At the PBEsol on r²SCAN+rVV10 geometries level, a vacuum-separated ZrO2 (101) slab containing 5 cation planes and constructed from the tetragonal structure (space group P42/nmc) (orientation given for a 3.6 × 3.6 × 5.2 Å bulk cell, each surface carrying 6 adsorbed H2O per 45 Å²) (remark: the same calculation in r2SCAN+rVV10 missed its lab check) shows a surface energy γ (mean of both faces, relative to the crystal and free H2O at 0 K) of -0.91 J m⁻² and a ΔE per adsorbed H2O with respect to the clean film (negative when adsorption is favored) of -0.992 eV.